gallium phosphide, N$_{\mathrm{P}}$-Si$_{\mathrm{Ga}}$ complex, charge 0, spin 1/2, about Cs symmetry, nucleus: Ga with 1 N at 2.14 Å and 3 P at 2.39 to 2.40 Å, 3.32 Å from the atom with the most spin, mean of 2 alike by PBEsol on HSE06 geometries (remark: probably depends on the cell's size) -> net spin on the atom (in its Voronoi cell) 0.071 electrons